Calculated properties

tetragonal PdNi4 intermetallic in I4/mmm, #139, (100) face, slab thickness = 8.9 Å by DFT-PBEsol → density of electronic states g(E) within roughly 0.2 eV on either side of the Fermi level 1.759 states/eV per atom, spin polarization near E_F -78.61 %, maximum local spin moment 0.823 μ_B
rhombohedral CoCuSn4 intermetallic in R-3m, #166, (11-20) face, slab thickness = 8.8 Å by DFT-HSE06 (remark: doubtful) → density of electronic states g(E) within roughly 0.2 eV on either side of the Fermi level 0.252 states/eV per atom
CaZn2Si2 in I4/mmm, (100) surface, 4.2 Å film by DFT-HSE06 (remark: doubtful) → density of electronic states g(E) within roughly 0.2 eV on either side of the Fermi level 0.220 states/eV per atom
AlB2-type hafnium diboride in P6/mmm, #191 by vdW-DF-cx → density of electronic states g(E) within roughly 0.2 eV on either side of the Fermi level 0.104 states/eV per atom
Zr3NbBi in C2/m, (001) surface, 11.0 Å film by DFT-r2SCAN → density of electronic states g(E) within roughly 0.2 eV on either side of the Fermi level 1.299 states/eV per atom
CoAu3Al6 in P3m1 by DFT-PBEsol → density of electronic states g(E) within roughly 0.2 eV on either side of the Fermi level 0.208 states/eV per atom, isotropic shear modulus μ (Hill approximation) 55.16 GPa, VRH-averaged elastic modulus E 144.7 GPa, single-crystal elastic constant C11 199.1 GPa, single-crystal elastic constant C12 106.4 GPa, single-crystal elastic constant C13 75.00 GPa
tetragonal NbNi2Zn3 intermetallic in P4/mmm, #123, (101) face, slab thickness = 10.9 Å by DFT-PBEsol → density of electronic states g(E) within roughly 0.2 eV on either side of the Fermi level 0.683 states/eV per atom
orthorhombic LaZrCu intermetallic in Cmcm, #63, (001) face, slab thickness = 7.4 Å by DFT-r2SCAN → density of electronic states g(E) within roughly 0.2 eV on either side of the Fermi level 1.369 states/eV per atom
trigonal yttrium zirconium nitride Y2ZrN3 in P-3m1, #164 by vdW-DF3-opt2 → density of electronic states g(E) within roughly 0.2 eV on either side of the Fermi level 0.194 states/eV per atom
rhombohedral MgSc2Pd4Sn intermetallic in R-3m, #166, (11-20) face, slab thickness = 9.1 Å by vdW-DF2 → density of electronic states g(E) within roughly 0.2 eV on either side of the Fermi level 0.547 states/eV per atom
monoclinic NiCu2Al2 intermetallic in Cm, #8, (010) face, slab thickness = 5.3 Å by WC (remark: doubtful) → density of electronic states g(E) within roughly 0.2 eV on either side of the Fermi level 0.373 states/eV per atom
monoclinic niobium tungsten germanide NbWGe4 in C2/m, #12, (100) face, slab thickness = 12.5 Å by DFT-r2SCAN → density of electronic states g(E) within roughly 0.2 eV on either side of the Fermi level 0.490 states/eV per atom
tetragonal thallium tungsten bromide Tl2WBr6 in I4/m, #87, (101) face, slab thickness = 11.7 Å by DFT-r2SCAN → density of electronic states g(E) within roughly 0.2 eV on either side of the Fermi level 1.247 states/eV per atom
TiGe2, (0001) film, about 11 Å thick, with Hf for the outermost Ti by DFT-PBEsol → density of electronic states g(E) within roughly 0.2 eV on either side of the Fermi level 0.477 states/eV per atom
monoclinic neptunium selenide NpSe3 in P21/m, #11, ultrathin sheet, thickness of 2 layers by PBEsol+D4 → density of electronic states g(E) within roughly 0.2 eV on either side of the Fermi level 1.615 states/eV per atom, spin polarization near E_F 100 %, maximum local spin moment 3.184 μ_B
tetragonal cobalt distannide (CoSn2) in I4/mcm, #140, (100) face, slab thickness = 12.6 Å by DFT-HSE06 → density of electronic states g(E) within roughly 0.2 eV on either side of the Fermi level 0.469 states/eV per atom
Ti2Mo2Ru in I4/mmm, (110) surface, 8.7 Å film by DFT-HSE06 → density of electronic states g(E) within roughly 0.2 eV on either side of the Fermi level 0.499 states/eV per atom
orthorhombic tantalum rhodium phosphide TaRhP in Pnma, #62, (001) face, slab thickness = 14.3 Å by r2SCAN+D3(BJ)-ATM → density of electronic states g(E) within roughly 0.2 eV on either side of the Fermi level 0.663 states/eV per atom
Nb2WTiO8 in Cmmm, (010) surface, 10.3 Å film by N12 → density of electronic states g(E) within roughly 0.2 eV on either side of the Fermi level 0.555 states/eV per atom
Mg3La4Sc intermetallic, (110) thin film, about 11 Å thick, with yttrium in place of the outermost lanthanum by rVV10 → density of electronic states g(E) within roughly 0.2 eV on either side of the Fermi level 1.457 states/eV per atom
orthorhombic Al2CuMgPd2Y3 in Amm2, #38, (010) face, slab thickness = 18.5 Å by DFT-r2SCAN → density of electronic states g(E) within roughly 0.2 eV on either side of the Fermi level 0.631 states/eV per atom
iridium telluride IrTe5, (010) thin film, roughly 8 angstroms thick by v2-sregTM → density of electronic states g(E) within roughly 0.2 eV on either side of the Fermi level 0.596 states/eV per atom
monoclinic Ru2Ir3Co2 intermetallic in C2/m, #12, (100) face, slab thickness = 13.0 Å by vdW-DF2 → density of electronic states g(E) within roughly 0.2 eV on either side of the Fermi level 1.316 states/eV per atom, spin polarization near E_F -11.53 %, maximum local spin moment 1.681 μ_B
orthorhombic YRuSn2 intermetallic in Cmcm, #63 by MS0 → density of electronic states g(E) within roughly 0.2 eV on either side of the Fermi level 0.392 states/eV per atom
In4GaTe3Se2 in R3m by DFT-PBEsol (remark: doubtful) → density of electronic states g(E) within roughly 0.2 eV on either side of the Fermi level 0.390 states/eV per atom
Mn2Ga2Sn intermetallic, (0001) thin film, thickness ≈ 15 Å, indices referred to the ordered cell by DFT-PBEsol → density of electronic states g(E) within roughly 0.2 eV on either side of the Fermi level 0.672 states/eV per atom, spin polarization near E_F -33.83 %, maximum local spin moment 2.549 μ_B
V5Pd in C2/m, (110) surface, 11.4 Å film by HISS → density of electronic states g(E) within roughly 0.2 eV on either side of the Fermi level 0.581 states/eV per atom
Ca2Ni2Ga3 in C2/m by GAM → density of electronic states g(E) within roughly 0.2 eV on either side of the Fermi level 0.469 states/eV per atom
Ti6Sn2O in P-3m1, (0001) surface, 14.2 Å film by DFT-r2SCAN → density of electronic states g(E) within roughly 0.2 eV on either side of the Fermi level 1.064 states/eV per atom
monoclinic vanadium(III) oxide (V2O3) in C2/m, #12, (100) face, slab thickness = 9.9 Å by HSEsol → density of electronic states g(E) within roughly 0.2 eV on either side of the Fermi level 0.191 states/eV per atom
orthorhombic MoRh2 intermetallic in Pnma, #62, (001) face, slab thickness = 8.2 Å by r2SCAN+SOC → density of electronic states g(E) within roughly 0.2 eV on either side of the Fermi level 0.758 states/eV per atom
BaCaZn, (110) film, about 11 Å thick, with La for the outermost Ba by DFT-HSE06 → density of electronic states g(E) within roughly 0.2 eV on either side of the Fermi level 0.836 states/eV per atom